Calculated properties

[r2SCAN+rVV10] rhombohedral ZrCl2 (0001)/hexagonal WSe2 (0001) interface: work of separation W_sep = 0.313 J/m2, d_min (film–substrate) = 3.71 Å, interfacial dipole = -0.136 eV
[r2SCAN+rVV10] Fm-3m Xe(111) on Pna21 CdP2(100): work of separation W_sep = 0.169 J/m2, d_min (film–substrate) = 3.89 Å, interfacial dipole = -0.244 eV